DFT results

r²SCAN predicts that Cs₂MnTe₂ in C2/c has a calculated largest eigenvalue gap in the neighborhood of the Fermi level of 2.564 eV and a calculated highest occupied to lowest unoccupied eigenvalue gap of 2.564 eV.

PET-OMat-S (machine-learned potential) gives ordered Mg₀.₂₅Hg₀.₂₅Zn₀.₅S in P3m1 a c44 of 19.80 GPa, a Poisson's ratio (Voigt–Reuss–Hill average) of 0.326, a polycrystalline longitudinal sound velocity of 4.486 km s⁻¹, a polycrystalline transverse sound velocity of 2.277 km s⁻¹ and a Debye temperature from elastic constants of 269.1 K.

PBEsol predicts that AlIn₅As₆ in Cm has an enthalpy of formation of -0.23 eV atom⁻¹.

HSEsol gives a neutral Zn vacancy in Mg2ZnO3 in P-3m1 (24-atom cell) a calculated largest eigenvalue gap in the neighborhood of the Fermi level of 4.299 eV, a calculated highest occupied to lowest unoccupied eigenvalue gap of 0.000 eV, a net spin magnetic moment per cell of 2 Bohr magnetons and a largest local magnetic moment (spin contribution) of 0.259 Bohr magnetons.

PBEsol gives HfZrTi2VN5 in Imm2 an enthalpy of formation of -1.70 eV atom⁻¹.

PBE gives rh-In₂O₃(0001) (9.7 Å slab) an ionization potential of 6.51 eV. Experiment gives In2O3 (Ia-3) an ionisation energy of 8.15 eV.

r2SCAN+rVV10 predicts that a N atom occupying an O lattice site (site 1 of 3) in WIr₃O₈ in Cmmm (1-in-16 replacement) (remark: doubtful: it includes the strain energy of another functional's geometry) has a substitution energy E_sub of 1.60 eV.

PBEsol predicts that ordered PtGe₀.₅Si₀.₅(100) in Pmn2₁ (3.6 Å slab) has a workfunction of 4.95 eV.

PET-OMat-S+D3(BJ) (machine-learned potential) predicts that Mo3S4SeTe in Cm has a K0 of 58 GPa.

PBEsol predicts that BaPbTi₂O₆ in R3m has a theoretical density of 7.121 g/cm^3, a mean NN distance of 2.029 Å, a lattice parameter a of 5.599 Å, a c lattice constant of 13.82 Å, an average distance from Ba to its 12 nearest neighbors of 2.809 Å and an average distance from Pb to its 12 nearest neighbors of 2.816 Å.

r²SCAN predicts that a neutral Si vacancy defect in Ge₅Si in P3̄m1 (in the germanium-rich limit, using a cell of 36 atoms) has an E_form of 3.02 eV.

WC predicts that MgFeF₄ in Cmmm has a total magnetic moment per atom of 0.67 μB per atom.

MACE-MPA-0 (machine-learned potential) predicts that CdZn₂S₃(100) in I4̄m2 (3.9 Å slab) has an E_surf of 0.29 J m-2.

PBEsol gives a neutral Al vacancy defect in a sheet of AlCl₃ (32-site supercell) a net spin magnetic moment per cell of 1 Bohr magnetons and a largest local magnetic moment (spin contribution) of 0.375 Bohr magnetons.

PBE+D3(BJ) predicts that ordered Mg₀.₂₅Cd₀.₂₅Zn₀.₅O(010) in Cm (5.0 Å slab) has an E_vac − E_CBM of 4.12 eV.

HSE06 gives a freestanding sheet of CrBr₂Cl an E_vac − E_CBM of 4.38 eV.

PBEsol predicts that CrSn₂(0001) in P6₂22 (7.4 Å slab) has an E_surf of 0.59 J m-2.

LDA predicts that a freestanding sheet of SnPtS₂Se₂ in C2/m (3-layer-thick film) has an ionization potential of 5.51 eV.

PBEsol gives ScTaC₂(112̄0) in R3̄m (6.3 Å slab) an E_surf of 3.32 J m-2.

PBE gives MnP-type NiGe(010) (5.2 Å slab) an E_surf of 1.38 J m-2.

PBEsol predicts that the (110) surface of B2 NiMn in Pm-3m (10.1 Å film) has a total magnetic moment per atom of 2.16 μB per atom.

rSCAN gives ZrV₂CN₂ in P3m1 an average DOS within approximately ±0.4 eV of the Fermi level of 0.629 states/eV per atom.

PET-OMAD-S (machine-learned potential) predicts that chalcopyrite MgSiN₂(110) (4.9 Å slab) has an E_surf of 2.17 J m-2.

RPBE gives LiBC₅(010) in Amm2 (7.6 Å slab) an ionization potential of 5.18 eV.